Computed values

When an ordered monolayer of the carboxylic acid C9H18O2 (R-COOH → RCOO* + ½ H2, R = octyl) on clean (100) facet of ZrN (4.77 molecules/nm², 1 per cell) is calculated with r²SCAN+rVV10 on rev-vdW-DF2 geometries (remark: this kind of calculation missed its lab check; such changes were mostly too negative), the overlayer-induced change in work function ΔW is 0.25 eV.
When an ordered monolayer of the amine C8H19N (R-NH2 → RNH2*, R = octyl) on bare Au(111) (3.92 molecules per nm², 2 per cell) is calculated with BEEF-vdW on rev-vdW-DF2 geometries (remark: this kind of calculation missed its lab check; such changes were mostly too negative; without the herringbone reconstruction; not every molecule is bonded to the surface), the overlayer-induced change in work function ΔW is -1.62 eV.
We ran r²SCAN+rVV10 on rev-vdW-DF2 geometries on an ordered monolayer of the phosphonic acid C2H7O3P (R-PO(OH)2 → RPO3H* + ½ H2, R = ethyl) on clean (110) facet of RuAl (3.99 molecules/nm², 1 per cell) (remark: this kind of calculation missed its lab check; r2SCAN+rVV10's magnetism here may be an artefact; such changes were mostly too negative) and found that its overlayer-induced change in work function ΔW is -1.18 eV.
When an ordered monolayer of the phosphonic acid C11H26NO3P (R-PO(OH)2 → RPO3H* + H*, R = 11-aminoundecyl, H* on a surface anion) on bare rutile TiO2(110) (3.49 molecules per nm², 2 per cell) is calculated with optB88-vdW on rev-vdW-DF2 geometries (remark: this kind of calculation missed its lab check; sensitive to the slab's thickness; such changes were mostly too negative; protons moved, so the layer isn't quite the equation's product), the work function shift ΔΦ on coating (vacuum-level step, excluding band bending) is -2.30 eV.
We ran BEEF-vdW on rev-vdW-DF2 geometries on an ordered monolayer of the alcohol C4H10O (R-OH → RO* + H*, R = butyl, H* on a surface anion) on bare wurtzite ZnO(10-10) (3.98 molecules per nm², 2 per cell) (remark: this kind of calculation missed its lab check; such changes were mostly too negative; protons moved, so the layer isn't quite the equation's product) and found that its work function shift ΔΦ on coating (vacuum-level step, excluding band bending) is -0.92 eV.
When an ordered monolayer of the phosphonic acid C8H19O3P (R-PO(OH)2 → RPO3H* + ½ H2, R = octyl) on adsorbate-free Al(111) surface (4.84 molecules/nm², 1 per cell) is calculated with optB88-vdW on rev-vdW-DF2 geometries (remark: this kind of calculation missed its lab check; such changes were mostly too negative; noisy by about 0.05 eV; a thicker slab binds a little more weakly), the overlayer-induced change in work function ΔW is -2.04 eV.
We ran r²SCAN+rVV10 on rev-vdW-DF2 geometries on an ordered monolayer of the alcohol C10H5F17O (R-OH → RO* + H*, R = 1H,1H,2H,2H-perfluorodecyl, H* on a surface anion) on clean (10-10) facet of GaN (3.04 molecules/nm², 1 per cell) (remark: this kind of calculation missed its lab check; such changes were mostly too negative) and found that its work function shift ΔΦ on coating (vacuum-level step, excluding band bending) is 0.92 eV.
When an ordered monolayer of the carboxylic acid C7H5F9O2 (R-COOH → RCOO* + ½ H2, R = 1H,1H,2H,2H-perfluorohexyl) on adsorbate-free Cu(100) surface (3.16 molecules/nm², 1 per cell) is calculated with rev-vdW-DF2 (remark: this kind of calculation missed its lab check; such changes were mostly too negative), the overlayer-induced change in work function ΔW is 0.66 eV.